Computed values

compound	functional	d(C–H) at the transition state for the bond being cleaved [Å]	abs(ν_imag) at the TS, rigid slab [1/cm]	net adsorbate charge at the transition state from Bader analysis [e]	ZPE correction to Ea,fwd [eV]
the reaction CH3CH2CH* → CH3CH2C* + H* on Rh(100)	rev-vdW-DF2	1.45	481	-0.28	-0.08